First-principles data

Q: What does DFT (r2SCAN) give for a P vacancy next to a Cd-for-In substitution (V_P–Cd_In) in InP (in the q = 0 charge state) (remark: the vacancy's electrons may be shared out unevenly)?
A: The mean Bader charge on 2 In atoms at 3.0 Å from the defect centre is 0.56 e, the mean Bader charge on 3 P atoms at 3.1 Å from the defect centre is -0.81 e, the Bader charge on a single In atom at 3.7 Å from the defect centre is 0.75 e, the mean Bader charge on 2 P atoms at 4.2 Å from the defect centre is -0.81 e, the mean Bader charge on 2 P atoms at 4.3 Å from the defect centre is -0.82 e and the mean Bader charge on 2 P atoms at 4.4 Å from the defect centre is -0.81 e.

Q: What does r2SCAN on r2SCAN+rVV10 geometries give for a surface In atom (bonded to 5 O, and to N of the adsorbate; 1.3 Å below the adsorbate-free surface's top heavy atom; one of 2 alike) beside the adsorbed product of the step OH* + NH3 → NH2* + H2O on bixbyite-phase In₂O₃(111) after hydroxylation, with 3.4 OH/nm² in bridging positions (θ = 0.56 nm⁻²) (remark: the product may have lower forms)?
A: The ground-state partial charge on In from Bader analysis is 1.91 e, the net Bader charge of the core-ionized indium atom, core-hole charge included is 2.32 e and the spread of the In 3d5/2 initial-state shifts across like atoms (highest minus lowest) is 0.14 eV.